DFT results

PBEsol+D3(BJ) predicts that CsNS (Amm2) has a density of states within about 0.2 eV of the Fermi level of 0.776 states/eV per atom and a mean Fermi velocity of 3.414 10⁵ m/s.
PBE predicts that HfNiAl (P-62m) has a density of 9.306 g/cm³, a mean distance to the nearest neighbour of 2.570 Å, a lattice constant a of 6.883 Å, a lattice constant c of 3.446 Å and a mean distance from the Hf site to its 11 nearest neighbours of 2.859 Å.
PBE predicts that VMn2BAs (Cmcm) has a lattice constant a of 3.237 Å, a lattice constant b of 9.146 Å and a lattice constant c of 8.047 Å.
r2SCAN predicts that Pd2GeSi (P21/m) has a shortest distance from Pd to its first shell of neighbours of 2.425 Å and a longest distance from Pd to its first shell of neighbours of 3.097 Å.
HSE03 predicts that trigonal GeIn3SbS7 (#156) (with the lattice vectors of GeBi3SbS7) has a calculated band gap of 0.9 eV.
PBEsol gives hexagonal TiTaN2 (#174) a density of states within about 0.4 eV of the Fermi level of 0.351 states/eV per atom.
PBE predicts that θ-Ga2Cu has a density of states within about 0.2 eV of the Fermi level of 0.272 states/eV per atom and a mean Fermi velocity of 11.03 10⁵ m/s.
MACE-MPA-0 (machine-learned potential) predicts that CdZnGe2O6 (R3) has an elastic constant C44 of 18.57 GPa, a Poisson's ratio (Hill average) of 0.307, a longitudinal speed of sound in a polycrystal of 4.967 km/s, a transverse speed of sound in a polycrystal of 2.619 km/s and an elastic Debye temperature of 390.4 K.